Zr2OS (P63/mmc) by PBEsol => lowest optical phonon frequency at Γ (imaginary shown as negative) 97.29 1/cm, phonon-limited basal-plane resistivity at 300 K 90.73 μΩ cm, phonon-limited electrical resistivity ρc at 300 K 45.83 μΩ cm, λ 0.619, electron mean free path at 300 K 3.553 nm
Sc3Ni2Zn (P4/mmm), -1.2% biaxial strain in the (100) plane by r2SCAN => lowest optical phonon frequency at Γ (imaginary shown as negative) 92.95 1/cm
titanium selenide TiSe2 (R-3m, no. 166) by r²SCAN+rVV10 => lowest optical phonon frequency at Γ (imaginary shown as negative) 133.2 1/cm
AuCuIn4 intermetallic (P4/mmm, no. 123), under biaxial strain of +1% in the (110) plane by PBEsol => lowest optical phonon frequency at Γ (imaginary shown as negative) 64.67 1/cm